Calculated properties

Calculations on Al on Ti's site in Al3Ti [I4/mmm] (D022 structure) with r²SCAN yield a point-defect relaxation volume from a 256-site supercell calculation of 1.9 Å^3, a nearest defect atom–Al distance of 2.75 Å and a Bader net charge of the aluminum atom forming the defect of 0.08 e.

With r²SCAN, we obtain for the Ti-H pair (Ti_Al–Hᵢ) in 2H-aluminum nitride (lowest-energy configuration for each charge state) (remark: not checked against measurements) a relaxation volume ΔV_rel of the 0 charge state of 5.7 Å^3, a formation energy sensitivity to equibiaxial tensile strain in the (001) plane for the defect with charge 0, ∂E_form/∂ε of -96 meV/%, a lowest slope of formation energy vs. tensile strain among defect orientations, uniaxial stress along [100], charge 0 of -39 meV/% and a strain derivative of the defect formation energy for uniaxial stress along [100] (tensile strain positive), charge state 0, maximum over defect orientations of -25 meV/%.